Computed values

Compound, Case, Theory, Remark, Result
water-induced In–P bond scission in aqueous In(OH)2(H2O)-PH2 (a molecular model of InP), "no further explicit waters, etchant at 1 mol/L, hydrolysis", DLPNO-CCSD(T)/CBS//B3LYP-D4 plus ωB97M-V/SMD solvation, "this method missed its lab check; the metal has fewer neighbors than in many solids, so may react far more easily than its film; the metal may hold too few waters; ωB97M-V's barriers on metals are below measured ones", "Gibbs energy barrier at 25 °C (largest rise from the reactants or any minimum reached first) 113.5 kJ/mol; log10 of the Eyring rate per bond in s⁻¹ (25 °C, in pure water) -7.1"
"F⁻ attack, with NH4⁺, on the Si-Si bond of Si(OH)2-Si in water, at an edge site of a ten-atom Si cluster capped with H that models a Si(100) surface", "3 further explicit waters, etchant at 1 mol/L, its parts already together, associative path", LC-ωPBE-D3(BJ)/SMD//B3LYP-D4, this method missed its lab check, "Gibbs energy barrier at 25 °C (largest rise from the reactants or any minimum reached first) 51.2 kJ/mol; log10 of the Eyring rate per bond in s⁻¹ (25 °C, 1 mol/L of preassociated etchant) 3.8"
"aqueous Si-H bond oxidation of an edge Si(OH)-H on a Si₁₀ cluster model of H-terminated Si(100), by H2O2 (with HCl)", "3 further explicit waters, etchant at 1 mol/L, its parts already together, an alternative to the lowest path found, one-step oxidation", LC-ωPBE-D3(BJ)/SMD//B3LYP-D4, this method missed its lab check, Gibbs energy barrier at 25 °C (largest rise from the reactants or any minimum reached first) 134.8 kJ/mol
aqueous cleavage of the Si-Cl bond of Si(SiH3)3-Cl (a cluster model of silicon after a halogen's etch) by HO2⁻ (keeping its O-O bond), "3 further explicit waters, etchant at 1 mol/L, associative path", ωB97M-V/SMD//B3LYP-D4, "this method missed its lab check; rough, as its top isn't a saddle", "Gibbs energy barrier at 25 °C (largest rise from the reactants or any minimum reached first) 15.7 kJ/mol; log10 of the Eyring rate per bond in s⁻¹ (25 °C, 1 mol/L of etchant) 10.0"
the aqueous cleavage of the Ge-O bond of Ge(OH)3-OSiH3 (a cluster model of SiGe's oxide) by HF, "6 further explicit waters, etchant at 1 mol/L, associative path", PBE0-D3(BJ)/SMD//B3LYP-D4, this method missed its lab check, "Gibbs energy barrier at 25 °C (largest rise from the reactants or any minimum reached first) 39.9 kJ/mol; log10 of the Eyring rate per bond in s⁻¹ (25 °C, 1 mol/L of etchant) 5.8"
aqueous cleavage of the Si-O bond of Si(NH2)(OH)2-OSiH3 (a cluster model of silicon oxynitride) by HO2⁻ (keeping its O-O bond), "3 further explicit waters, etchant at 1 mol/L, associative path", r²SCAN-D4/SMD//B3LYP-D4, this method missed its lab check, "Gibbs energy barrier at 25 °C (largest rise from the reactants or any minimum reached first) 44.4 kJ/mol; log10 of the Eyring rate per bond in s⁻¹ (25 °C, 1 mol/L of etchant) 5.0"
Si–Ge bond oxidation reaction between SiH(GeH3)(OH)-GeH3 (cluster representation of SiGe) and the aqueous H2O2/HCl system, "3 further explicit waters, etchant at 1 mol/L, its parts already together, multistep oxidation", ωB97M-V/SMD//B3LYP-D4, this method missed its lab check; ωB97M-V's barriers for Ge and SiGe are far above those from measured etch rates, "Gibbs energy barrier at 25 °C (largest rise from the reactants or any minimum reached first) 93.3 kJ/mol; log10 of the Eyring rate per bond in s⁻¹ (25 °C, 1 mol/L of preassociated etchant) -3.6"
the aqueous cleavage of the Si-O bond of Si(OSi(OH)3)F2-OSi(OH)3 (a cluster model of SiO2) by acid hydrolysis with H3O⁺, "3 further explicit waters, etchant at 1 mol/L, associative path", ωB97M-V/SMD//B3LYP-D4, "this method missed its lab check; probably too high, as the hydronium must stay beside the bond", "Gibbs energy barrier at 25 °C (largest rise from the reactants or any minimum reached first) 77.9 kJ/mol; log10 of the Eyring rate per bond in s⁻¹ (25 °C, 1 mol/L of etchant) -0.9; log10 of the second-order Eyring rate constant per bond in L mol⁻¹ s⁻¹ (25 °C, dilute limit) -0.9"
H3PO4-assisted hydrolysis of the Si–Si bond in the silicon cluster model SiH(OH)2-SiH3 in aqueous solution, "3 further explicit waters, etchant at 1 mol/L, direct path with no adduct", LC-ωPBE-D3(BJ)/SMD//B3LYP-D4, this method missed its lab check, "Gibbs energy barrier at 25 °C (largest rise from the reactants or any minimum reached first) 116.3 kJ/mol; log10 of the Eyring rate per bond in s⁻¹ (25 °C, 1 mol/L of etchant) -7.6"
the aqueous cleavage of the Ge-O bond of Ge(OH)3-OSiH3 (a cluster model of SiGe's oxide) by F⁻, "4 further explicit waters, etchant at 1 mol/L, associative path", ωB97M-V/C-PCM//B3LYP-D4, this method missed its lab check, "Gibbs energy barrier at 25 °C (largest rise from the reactants or any minimum reached first) 54.7 kJ/mol; log10 of the Eyring rate per bond in s⁻¹ (25 °C, 1 mol/L of etchant) 3.2"
the aqueous oxidation of the Ge-H bond of GeH(GeH3)(OH)-H (a cluster model of germanium) by HO2⁻, "3 further explicit waters, etchant at 1 mol/L, an alternative to the lowest path found, one-step oxidation", ωB97M-V/SMD//B3LYP-D4, "this method missed its lab check; probably too high, as this functional overestimates saddles with a long O-O bond; ωB97M-V's barriers for Ge and SiGe are far above those from measured etch rates", Gibbs energy barrier at 25 °C (largest rise from the reactants or any minimum reached first) 112.8 kJ/mol
the aqueous cleavage of the Si-C bond of Si(OH)F2-CH2SiH3 (a cluster model of SiC or SiCO) by HF with H3O⁺, "3 further explicit waters, etchant at 1 mol/L, its parts already together, an alternative to the lowest path found, associative path", PBE0-D3(BJ)/SMD//B3LYP-D4, this method missed its lab check, Gibbs energy barrier at 25 °C (largest rise from the reactants or any minimum reached first) 155.2 kJ/mol
"aqueous oxidation of the Si-H bond of Si(OH)-H on an edge of a ten-atom cage cut from silicon and capped with H, as on a (100) face (a cluster model of silicon) by H2O2 with F⁻", "3 further explicit waters, etchant at 1 mol/L, its parts already together, an alternative to the lowest path found, multistep oxidation", r²SCAN-D4/SMD//B3LYP-D4, this method missed its lab check, Gibbs energy barrier at 25 °C (largest rise from the reactants or any minimum reached first) 54.5 kJ/mol
the aqueous cleavage of the Ge-Si bond of GeH(SiH3)F-SiH3 (a cluster model of SiGe) by OH⁻, "3 further explicit waters, etchant at 1 mol/L, associative path", PBE0-D3(BJ)/SMD//B3LYP-D4, this method missed its lab check; ωB97M-V's barriers for Ge and SiGe are far above those from measured etch rates, "Gibbs energy barrier at 25 °C (largest rise from the reactants or any minimum reached first) 104.6 kJ/mol; log10 of the Eyring rate per bond in s⁻¹ (25 °C, 1 mol/L of etchant) -5.5"
HF2⁻/NH4⁺ attack on the Si–O bond of Si(NH2)(OH)2–OSiH3 (SiON cluster model) in water, "3 further explicit waters, etchant at 1 mol/L, its parts already together, associative path", ωB97M-V/C-PCM//B3LYP-D4, "this method missed its lab check; probably overstates the barrier, as another protonated group would leave first; a lower path may exist", "Gibbs energy barrier at 25 °C (largest rise from the reactants or any minimum reached first) 61.3 kJ/mol; log10 of the Eyring rate per bond in s⁻¹ (25 °C, 1 mol/L of preassociated etchant) 2.1"
aqueous oxidation of the Si-H bond of SiH(NH2)2-H (a cluster model of H-rich nitride or polysilazane) by H2O2, "3 further explicit waters, etchant at 1 mol/L, multistep oxidation", r²SCAN-D4/SMD//B3LYP-D4, this method missed its lab check, "Gibbs energy barrier at 25 °C (largest rise from the reactants or any minimum reached first) 64.5 kJ/mol; log10 of the Eyring rate per bond in s⁻¹ (25 °C, 1 mol/L of etchant) 1.5"
aqueous-phase scission of the aluminum–arsenic bond in Al(OH)2(H2O)-AsH2 (a molecular model for AlAs) by HCl, "3 further explicit waters, etchant at 1 mol/L, its parts already together, direct path with no adduct", r²SCAN-D4/SMD//B3LYP-D4, "this method missed its lab check; the metal has fewer neighbors than in many solids, so may react far more easily than its film; the metal may hold too few waters; ωB97M-V's barriers on metals are below measured ones", "Gibbs energy barrier at 25 °C (largest rise from the reactants or any minimum reached first, even off the path) 38.2 kJ/mol; log10 of the Eyring rate per bond in s⁻¹ (25 °C, 1 mol/L of preassociated etchant) 6.1"
breaking of the W–O bond in the WO3 model compound WO2(OH)-OWO2OH by the HO2⁻ ion (its O–O bond remaining unbroken) under aqueous conditions, "3 further explicit waters, etchant at 1 mol/L, a path on which the metal first binds the new group", LC-ωPBE-D3(BJ)/SMD//B3LYP-D4, "this method missed its lab check; the metal has fewer neighbors than in many solids, so may react far more easily than its film; the metal may hold too few waters; ωB97M-V's barriers on metals are below measured ones; forms with a further bridge, which can be much lower, were left out", "Gibbs energy barrier at 25 °C (largest rise from the reactants or any minimum reached first) 47.1 kJ/mol; log10 of the Eyring rate per bond in s⁻¹ (25 °C, 1 mol/L of etchant) 4.5"
HCl-induced Ge–N bond rupture in the oxidized germanium nitride surface model GeF3-NH2 under aqueous conditions, "3 further explicit waters, etchant at 1 mol/L, its parts already together, an alternative to the lowest path found, associative path", PBE0-D3(BJ)/SMD//B3LYP-D4, this method missed its lab check, Gibbs energy barrier at 25 °C (largest rise from the reactants or any minimum reached first) 84.1 kJ/mol
the aqueous cleavage of the Si-O bond of Si(OH)2F-OSi(OH)3 (a cluster model of SiO2) by acid hydrolysis with H3O⁺, "4 further explicit waters, etchant at 1 mol/L, associative path", PBE0-D3(BJ)/SMD//B3LYP-D4, "this method missed its lab check; probably too high, as the hydronium must stay beside the bond", "Gibbs energy barrier at 25 °C (largest rise from the reactants or any minimum reached first) 63.7 kJ/mol; log10 of the Eyring rate per bond in s⁻¹ (25 °C, 1 mol/L of etchant) 1.6"
the aqueous oxidation of the Ga-Sb bond of GaCl2(H2O)-SbH2 (a cluster model of GaSb) by H2O2, "3 further explicit waters, etchant at 1 mol/L, a second alternative to the lowest path found, multistep oxidation", PBE0-D3(BJ)/SMD//B3LYP-D4, "this method missed its lab check; the vibrations don't confirm a saddle; the metal has fewer neighbors than in many solids, so may react far more easily than its film; the metal may hold too few waters; ωB97M-V's barriers on metals are below measured ones", Gibbs energy barrier at 25 °C (largest rise from the reactants or any minimum reached first) 88.1 kJ/mol
Si–N bond scission by NH4⁺/HF2⁻ in water for the Si(OH)3-NHSi(OH)3 cluster model of silicon nitride, "3 further explicit waters, etchant at 1 mol/L, its parts already together, associative path", r²SCAN-D4/SMD//B3LYP-D4, this method missed its lab check; ωB97M-V's Si-N barriers are far below those from measured etch rates, "Gibbs energy barrier at 25 °C (largest rise from the reactants or any minimum reached first) 41.2 kJ/mol; log10 of the Eyring rate per bond in s⁻¹ (25 °C, 1 mol/L of preassociated etchant) 5.6"
oxidative attack of aqueous HO2⁻ on the Si–Ge bond of the Si(GeH3)(OH)2–GeH3 cluster model of SiGe, "6 further explicit waters, etchant at 1 mol/L, multistep oxidation", LC-ωPBE-D3(BJ)/SMD//B3LYP-D4, this method missed its lab check; ωB97M-V's barriers for Ge and SiGe are far above those from measured etch rates, "Gibbs energy barrier at 25 °C (largest rise from the reactants or any minimum reached first) 62.8 kJ/mol; log10 of the Eyring rate per bond in s⁻¹ (25 °C, 1 mol/L of etchant) 1.8"
the aqueous cleavage of the Ge-Ge bond of Ge(GeH3)(OH)F-GeH3 (a cluster model of germanium) by OH⁻, "3 further explicit waters, etchant at 1 mol/L, associative path", ωB97M-V/SMD//B3LYP-D4, this method missed its lab check; ωB97M-V's barriers for Ge and SiGe are far above those from measured etch rates, "Gibbs energy barrier at 25 °C (largest rise from the reactants or any minimum reached first) 80.0 kJ/mol; log10 of the Eyring rate per bond in s⁻¹ (25 °C, 1 mol/L of etchant) -1.2; log10 of the second-order Eyring rate constant per bond in L mol⁻¹ s⁻¹ (25 °C, dilute limit) 1.1"